Relaxed structures from a DFT study of Ga on As's site near the interface of Al2O3 on In0.5Ga0.5As(110)

They can include metastable forms and reference structures, such as a clean host or a free molecule. Learned potentials proposed many of the starting structures, and made any amorphous part.

A periodic cell (Al120As107Ga61H8In48O180, charge +2), relaxed in HSE06:
524
Lattice="11.849 12.4576 0 -11.849 12.4576 0 0.4713 -0.3127 30.4117" pbc="T T T"
As 1.644 4.121 0.137
As 1.626 16.577 0.142
As 1.614 8.218 0.184
As -4.503 8.26 0.17
As 7.348 8.261 0.171
As 1.615 20.678 0.182
As -10.226 12.429 0.314
As 1.61 12.426 0.316
As -4.025 16.608 0.439
As 7.817 16.601 0.439
Ga 3.088 6.182 0.479
Ga 3.078 18.632 0.479
Ga -2.777 14.372 0.647
Ga 9.073 14.367 0.637
Ga -2.96 6.462 0.664
Ga -2.922 10.029 0.719
Ga 8.928 10.031 0.717
Ga -2.953 18.924 0.663
Ga -9.128 10.283 0.826
Ga 2.712 10.286 0.83
As -4.104 12.283 0.824
As 7.743 12.282 0.819
Ga -9.1 14.544 0.868
Ga 2.731 14.543 0.874
H -3.284 12.297 2.101
H 8.559 12.299 2.099
In 0.213 4.113 2.343
In 0.262 8.202 2.429
In 0.207 16.571 2.352
In 0.265 20.663 2.431
In -5.804 8.188 2.453
In 6.05 8.191 2.454
In -11.699 12.337 2.489
In 0.146 12.336 2.493
In -5.74 16.601 2.486
In 6.1 16.599 2.482
As -1.363 2.014 2.621
As 4.434 6.142 2.568
As -1.415 6.181 2.554
As -7.451 10.234 2.613
As -1.413 10.219 2.636
As 4.396 10.232 2.61
As -1.367 14.471 2.636
As 4.449 14.549 2.613
As -7.391 14.55 2.617
As -1.414 18.644 2.558
As 4.427 18.599 2.567
As -1.412 22.679 2.634
In -6.013 12.37 2.68
In 5.829 12.371 2.671
As 1.682 4.074 4.561
Ga -2.832 6.139 4.616
Ga 3.114 6.107 4.64
As -4.237 8.195 4.574
As 1.727 8.174 4.604
As 7.614 8.199 4.576
Ga -2.874 10.266 4.643
Ga 8.977 10.27 4.641
As -10.135 12.353 4.613
As 1.709 12.352 4.615
As 7.583 12.356 4.644
Ga -2.863 14.429 4.644
Ga 8.985 14.43 4.621
As -4.2 16.519 4.608
As 1.676 16.532 4.566
As 7.645 16.517 4.597
Ga -2.83 18.602 4.622
Ga 3.11 18.565 4.64
As 1.728 20.635 4.607
Ga -8.79 10.262 4.697
Ga 3.053 10.262 4.691
As -4.264 12.355 4.658
Ga -8.796 14.464 4.679
Ga 3.046 14.464 4.675
In 0.096 4.032 6.646
In 0.09 8.183 6.638
In 0.09 16.49 6.649
In 0.094 20.641 6.644
As -1.49 1.949 6.684
As -1.494 6.107 6.698
As 4.453 6.095 6.71
In -5.813 8.171 6.671
In 6.038 8.175 6.672
As -7.396 10.258 6.735
As -1.496 10.267 6.693
As 4.448 10.256 6.728
In 0.101 12.341 6.678
In 6.02 12.348 6.74
As -7.417 14.424 6.743
As -1.499 14.409 6.719
As 4.425 14.424 6.735
In -5.798 16.486 6.693
In 6.039 16.487 6.674
As -1.495 18.568 6.706
As 4.444 18.555 6.711
As -1.493 22.726 6.691
In 0.11 24.795 6.679
In -5.82 12.347 6.76
Ga 3.047 6.08 8.736
As 1.682 8.159 8.722
Ga 8.989 10.249 8.749
Ga 8.992 14.389 8.745
Ga 3.039 18.542 8.741
As 1.68 20.626 8.73
As 1.665 4.014 8.761
Ga -2.864 6.081 8.764
As -4.22 8.162 8.758
As 7.629 8.167 8.761
Ga -8.794 10.237 8.776
Ga -2.864 10.246 8.752
Ga 3.046 10.235 8.764
As -10.16 12.317 8.776
As -4.228 12.326 8.83
As 1.681 12.316 8.77
As 7.619 12.323 8.803
Ga -8.811 14.403 8.797
Ga -2.853 14.391 8.804
Ga 3.028 14.405 8.787
As -4.22 16.464 8.791
As 1.658 16.474 8.759
As 7.625 16.459 8.763
Ga -2.858 18.546 8.781
As -1.491 1.905 10.818
As 4.444 6.06 10.78
In -5.834 8.145 10.817
In 0.081 8.142 10.781
In 6.025 8.14 10.828
As -7.405 10.228 10.83
As -1.503 10.226 10.812
As 4.438 10.214 10.816
In 5.986 12.321 10.847
In 5.998 16.435 10.811
As 4.434 18.526 10.779
In 0.097 20.616 10.809
As -1.508 22.694 10.817
In 0.104 3.981 10.868
As -1.502 6.053 10.852
In -5.847 12.324 10.891
In 0.099 12.303 10.853
As -7.453 14.384 10.886
As -1.507 14.376 10.902
As 4.389 14.38 10.867
In -5.832 16.428 10.853
In 0.092 16.447 10.863
As -1.497 18.53 10.864
In 0.122 24.748 10.872
Ga 3.062 6.034 12.796
As 1.704 8.114 12.842
Ga -2.952 10.236 12.807
Ga 8.896 10.262 12.817
Ga 8.945 14.339 12.835
Ga 3.082 18.519 12.824
Ga -2.962 6.034 12.853
As -4.279 8.123 12.924
As 7.605 8.123 12.922
Ga -8.694 10.192 12.928
Ga 3.096 10.181 12.875
As 1.733 12.254 12.921
As 7.553 16.411 12.926
As 1.717 16.45 12.93
Ga -2.904 18.478 12.907
As 1.728 20.602 12.855
As 1.708 3.967 12.968
As -10.097 12.251 12.951
As -4.292 12.297 12.99
As 7.511 12.311 12.968
Ga -8.753 14.339 13.002
Ga -2.885 14.345 12.983
Ga 3.061 14.365 12.967
As -4.283 16.424 12.971
In -0.068 8.161 14.746
As -1.33 1.924 14.801
As -1.607 10.213 14.83
In -0.023 20.579 14.781
As -1.559 22.666 14.808
As 4.435 6 14.882
As -1.596 6.058 14.928
In 0.019 12.237 14.877
As -1.511 18.455 14.942
As 4.34 18.519 14.943
In -5.833 8.07 15.041
In 6.074 8.09 15.043
As 4.441 10.139 14.976
As -7.337 10.19 15.029
In 11.951 12.202 14.971
As -1.397 14.38 15.005
In 0.17 16.444 15.032
In 5.931 16.444 15.002
In 0.136 4.156 15.066
As -7.292 14.268 15.082
As 4.399 14.351 15.11
In -5.763 16.353 15.149
In 6.03 12.259 15.178
In -5.585 12.251 15.299
Ga 2.815 6.796 16.453
Ga 8.891 14.032 16.511
Ga -9.072 9.795 16.747
Ga 2.557 18.72 16.658
Ga 2.747 10.006 16.754
Ga -2.89 10.204 16.935
Ga 8.976 10.207 16.863
As 7.833 16.264 16.907
Ga -2.862 6.008 17.043
As 1.038 8.216 17.049
As -10.054 12.068 17.005
As 1.641 12.221 16.978
Ga 2.818 14.4 17.028
As -3.896 16.216 17.016
Ga -2.827 18.425 17.033
Ga -8.732 14.107 17.051
As 1.058 20.565 17.064
Ga 1.258 3.247 17.244
As -4.288 8.023 17.211
As 7.617 8.027 17.195
As 7.584 12.223 17.318
Ga -2.23 14.135 17.345
As 1.471 16.564 17.318
As -4.029 12.348 17.434
O 3.52 6.631 18.214
H -8.316 9.386 18.179
H 3.479 9.439 18.174
H 7.054 16.072 18.182
O 3.552 19.082 18.246
O -1.468 9.967 18.302
H -4.705 16.315 18.29
O -1.499 22.662 18.28
O -1.086 15.277 18.488
O 0.156 3.296 18.778
O -1.88 18.019 18.849
O -1.918 5.539 18.939
O 3.404 13.92 18.914
O -1.332 12.938 19.002
O 10.675 13.235 19.016
O -8.255 13.797 19.012
O -6.801 16.565 19.126
O 4.978 16.561 19.147
Al -0.532 16.892 19.111
Al -0.825 11.338 19.212
Al 11.007 11.572 19.222
Al 2.124 12.604 19.332
Al 3.912 5.383 19.373
Al 3.876 8.016 19.35
Al -9.648 12.562 19.376
Al 3.809 17.818 19.412
Al 3.848 20.448 19.355
Al -0.524 4.698 19.548
Al 7.104 8.53 19.631
O -6.587 9.084 19.603
O 5.274 9.129 19.565
Al -4.796 8.489 19.66
O -3.77 9.91 19.696
O 8.096 9.973 19.671
Al -2.045 21.698 19.696
Al -2.092 9.134 19.759
O 0.823 11.183 19.781
O 0.794 23.702 19.801
O -3.075 7.699 19.9
O -3 20.226 19.853
Al -0.434 1.968 20.04
Al -0.68 14.287 19.974
Al -7.764 15.191 19.99
Al 4.004 15.188 19.998
O 2.813 4.188 20.113
O -5.563 11.603 20.119
O 6.316 11.649 20.108
O -8.607 11.206 20.22
O 3.258 11.264 20.202
O 2.781 16.605 20.23
Al -2.821 18.583 20.244
Al -2.918 6.074 20.319
O 2.297 8.363 20.297
O 1.113 13.831 20.283
O 2.27 20.831 20.28
O 1.282 1.349 20.367
O 4.601 6.672 20.363
Al -6.942 10.612 20.415
Al 4.933 10.661 20.393
Al -5.548 16.545 20.404
Al 6.202 16.524 20.436
O 0.687 18.189 20.402
O 4.528 19.102 20.419
O -4.539 5.42 20.538
O 0.691 5.71 20.465
Al 1.94 10.106 20.546
O -5.861 14.828 20.476
O 5.934 14.806 20.458
O -4.472 17.935 20.501
Al 1.874 22.551 20.524
O -0.519 21.11 20.636
O -0.549 8.543 20.693
O -1.167 3.61 20.813
O -1.741 10.76 20.767
O 10.097 10.873 20.763
Al -3.76 11.235 20.78
Al 8.139 11.258 20.807
Al -5.542 13.179 20.793
Al 6.347 13.197 20.84
O -0.903 16.086 20.753
Al 0.826 7.451 20.947
Al 0.785 19.891 20.863
O -3.805 13.021 21.13
O 8.091 13.05 21.126
O -5.118 7.981 21.431
O 6.77 8.027 21.396
Al 1.79 4.628 21.493
Al 5.933 6.44 21.546
Al 1.652 17.123 21.491
Al 5.856 18.87 21.58
O -1.187 13.668 21.679
O 10.775 13.707 21.724
O 3.539 14.635 21.678
O -8.244 14.781 21.712
Al 1.849 14.285 21.812
Al 1.96 1.822 21.888
O -2.039 5.971 21.916
O -6.403 17.093 21.863
O 5.368 17.057 21.896
O -2.006 18.451 21.863
Al -0.633 9.98 21.986
Al -0.63 22.486 21.964
O 5.009 10.217 22.138
O -6.669 12.909 22.073
O 5.223 12.896 22.102
O 1.232 9.95 22.158
O -6.843 10.21 22.168
Al -2.836 13.913 22.242
Al 9.099 13.91 22.232
Al -1.632 16.715 22.242
O 1.229 22.459 22.165
Al -1.741 4.241 22.363
O -4.067 10.516 22.414
O 7.787 10.551 22.424
O 1.15 3.257 22.479
O 1.137 15.705 22.522
Al -5.36 9.279 22.596
Al 6.505 9.307 22.579
O -3.095 15.65 22.611
O 2.687 5.494 22.701
O 0.597 7.084 22.725
O 8.705 15.607 22.684
O 2.604 17.946 22.724
O 0.573 19.589 22.685
Al -1.194 7.188 23.033
O -10.367 13.003 23.023
O 1.408 12.999 22.974
Al -6.991 14.482 23.024
Al 4.793 14.451 23.026
Al -1.205 19.671 23.002
O 5.189 6.698 23.117
Al -0.391 12.918 23.066
Al 11.536 12.92 23.095
O -1.392 8.912 23.195
O 5.151 19.118 23.16
O -1.403 21.402 23.159
Al 4.398 5.1 23.347
O -0.777 11.269 23.299
O 11.081 11.292 23.308
Al -7.081 11.645 23.271
Al 4.756 11.633 23.273
Al 4.297 17.54 23.352
Al 1.981 9.692 23.744
O -2.879 12.93 23.715
O 8.976 12.947 23.721
O -0.713 16.897 23.722
Al 1.982 22.18 23.736
O -0.708 4.408 23.76
O 2.902 8.212 23.844
Al 2.006 6.645 23.934
O 6.411 14.432 23.929
O -5.366 14.457 23.877
Al 1.956 19.138 23.909
O 2.892 20.692 23.857
Al -3.871 11.43 23.966
Al 7.969 11.459 23.994
O 4.264 15.915 24.045
Al -4.239 15.803 24.119
O -7.516 15.942 24.057
O -5.688 8.75 24.217
O 6.17 8.77 24.198
O 3.226 10.909 24.155
O -8.628 10.959 24.169
O -5.57 11.738 24.185
O 6.258 11.715 24.202
O 4.062 13.215 24.175
O -7.719 13.251 24.193
Al 7.563 15.744 24.171
Al 0.49 3.037 24.329
Al 0.466 15.505 24.302
O -0.627 1.6 24.397
Al 4.552 7.715 24.397
O -0.667 14.068 24.363
Al 4.524 20.151 24.424
Al -9.455 13.07 24.549
Al 2.322 13.079 24.508
O -1.694 6.74 24.647
Al -1.114 10.076 24.609
O -4.938 17.249 24.649
O -1.711 19.229 24.621
Al -1.114 22.541 24.597
O 6.915 17.219 24.677
O 2.107 2.306 24.944
O 3.646 6.067 24.901
O 0.708 9.717 24.925
O 3.599 18.522 24.917
O 0.711 22.193 24.924
O -2.961 10.317 24.962
O 8.885 10.32 24.959
O 2.057 14.75 24.968
Al -2.338 13.782 25.233
Al 9.539 13.778 25.24
Al -0.582 5.37 25.298
Al 5.981 13.129 25.311
Al -5.841 13.15 25.295
Al -0.605 17.846 25.262
O 0.943 6.424 25.401
O -3.02 15.421 25.353
O 8.821 15.396 25.381
O 0.909 18.908 25.386
Al -8.113 15.316 25.589
Al 3.694 15.294 25.589
O 0.281 3.877 25.886
Al -5.284 8.519 25.932
Al 6.571 8.541 25.916
O 0.245 16.348 25.859
Al -8.502 11.074 26.015
Al 3.332 11.084 25.99
O 7.723 12.93 25.955
O -4.112 12.96 25.953
O -4.308 7.025 26.089
O -7.021 8.207 26.142
O 4.834 8.222 26.121
O -9.756 12.318 26.093
O 2.05 12.299 26.051
O -4.309 19.502 26.071
Al -2.56 7.052 26.176
Al -2.561 19.534 26.156
O -6.886 11.521 26.308
O 4.944 11.528 26.312
Al -4.984 17.806 26.288
Al 6.854 17.789 26.305
O -1.062 10.344 26.38
O -6.81 14.311 26.353
O 4.999 14.293 26.352
O -1.064 22.814 26.374
Al 3.804 5.664 26.645
O 3.016 4.041 26.748
O 2.993 16.488 26.747
Al 3.784 18.111 26.651
O -1.631 5.672 26.776
O 2.534 9.759 26.831
Al 0.665 9.983 26.782
Al -2.848 10.127 26.789
Al 9.001 10.138 26.785
O -1.644 18.147 26.753
O 2.533 22.212 26.839
Al 0.662 22.445 26.779
O -4.694 9.844 26.929
O 7.15 9.86 26.923
O -1.755 13.911 26.879
O 10.104 13.901 26.89
O 5.392 5.486 27.079
O 5.374 17.933 27.084
Al 1.188 19.318 27.139
Al 1.201 6.856 27.157
Al -2.854 15.548 27.157
Al 8.994 15.535 27.179
Al 1.354 3.706 27.296
O -2.384 8.398 27.288
Al 1.322 16.165 27.258
O -2.39 20.868 27.284
O 2.919 7.011 27.427
O 2.903 19.464 27.436
Al 3.751 8.613 27.51
O -4.108 16.801 27.481
O 7.735 16.788 27.499
Al 3.745 21.062 27.528
O 0.315 8.31 27.587
O 0.308 20.774 27.582
Al -6.065 10.773 27.693
Al 5.772 10.773 27.69
Al -3.902 12.836 27.72
Al 7.93 12.823 27.722
O 0.968 2.004 27.837
Al 1.759 12.81 27.839
O 0.947 14.465 27.817
Al -10.064 12.804 27.885
O 0.749 17.771 27.944
O 0.761 5.313 27.965
O -2.759 11.499 27.974
O 0.502 11.49 27.966
O 9.086 11.499 27.98
O 0.507 23.948 27.968
Al -6.862 13.706 28.1
Al 4.958 13.696 28.096
Al -0.742 1.882 28.249
Al -0.759 14.348 28.245
O -1.429 3.532 28.324
O -5.537 12.372 28.296
O 6.292 12.369 28.3
O -8.42 13.036 28.285
O 3.396 13.022 28.263
O -3.796 14.485 28.265
O 8.047 14.468 28.273
O -1.435 16.002 28.308
Al -0.985 17.704 28.341
Al -0.973 5.235 28.365
O -7.096 9.629 28.474
O 4.755 9.621 28.472
Al -1.171 8.278 28.626
Al -1.176 20.741 28.62
Al -1.119 11.507 28.793
Al 10.731 11.507 28.79
Al -4.881 15.812 28.856
Al 6.955 15.793 28.863
O -6.4 15.068 29.034
O 5.434 15.053 29.032
O -1.337 19.092 29.344
O -1.331 6.631 29.355
O -1.267 9.836 29.49
O -1.153 13.198 29.5
O 10.704 13.194 29.505
O -1.267 22.296 29.49
H 4.629 5.882 29.738
H 4.62 18.33 29.737
